Q: What does rev-vdW-DF2 give for cleavage of bromine from surface-bound TiBr₂, with TiBr and Br both staying adsorbed, on C54-TiSi₂(111) terminated by silicon (remark: this method missed its lab check)?
A: The forward activation barrier from the adsorbed reactant is 0.33 eV.

Task: estimate the RPBE//rev-vdW-DF2 result for *CH₃NC(CH₃)N → *CH₃NC(CH₂)N + *H on RuAl(100) (Al-terminated) (remark: the program warned about an electronic state).
Answer: forward activation barrier from the adsorbed reactant 1.53 eV

Q: What does r2SCAN+rVV10//rev-vdW-DF2 give for the reaction Ir(EtCp)(cod)* → Ir(cyclo[CH2CH2CHCHCH2CHCHCH])(EtCp)* + H* on Al/Ir-terminated IrAl(110) (cod: 1,5-cyclooctadiene) (remark: the same calculation in rev-vdW-DF2 missed its lab check)?
A: The forward activation barrier from the adsorbed reactant is 0.39 eV and the transition-state level on the energy profile, with the gas-phase reactant as zero is -0.76 eV.

Q: What does r2SCAN+rVV10//rev-vdW-DF2 give for H elimination from cyclo[CH₂CH₂CHCHCH]* to give CpH* and H* on the Hf/N-terminated (100) facet of HfN (remark: the same calculation in rev-vdW-DF2 missed its lab check; the program warned about an electronic state)?
A: The forward activation barrier from the adsorbed reactant is 1.24 eV.

Task: estimate the optB88-vdW//rev-vdW-DF2 result for *AlH₂Cl → *AlHCl + *H on the Al/Rh-terminated RhAl(110) facet (remark: the same calculation in rev-vdW-DF2 missed its lab check; an earlier saddle may be higher).
Answer: forward activation barrier from the adsorbed reactant 0.02 eV and transition-state level on the energy profile, with the gas-phase reactant as zero -2.92 eV

Q: What does r2SCAN+rVV10//rev-vdW-DF2 give for iodine loss from adsorbed MoI₄ (MoI₄* → MoI₃* + I*) on the Mo/Si-terminated (110) slab of tetragonal MoSi₂ (remark: the same calculation in rev-vdW-DF2 missed its lab check; the saddle has no imaginary mode on a rigid slab)?
A: The forward activation barrier from the adsorbed reactant is 0.58 eV and the transition-state level on the energy profile, with the gas-phase reactant as zero is -5.54 eV.

Task: estimate the r2SCAN+rVV10//rev-vdW-DF2 result for CN(ads) → C(ads) + N(ads) on Ir(111) (remark: the same calculation in rev-vdW-DF2 missed its lab check).
Answer: forward activation barrier from the adsorbed reactant 1.57 eV

Q: What does rev-vdW-DF2 give for loss of one H from BHOC(CH₃)(CHC(CH₃)(O))* to form BOC(CH₃)(CHC(CH₃)(O))* and H* on molybdenum (110) (remark: this method missed its lab check)?
A: The forward activation barrier from the adsorbed reactant is 0.30 eV.